H2Ti6O13 (C2/m), neutral Ti vacancy (site 3 of 3), 42-atom cell by DFT (PBEsol) (remark: doubtful: two programs disagree under PBEsol) => net spin moment of the cell 2 μB, largest spin moment on one atom 0.445 μB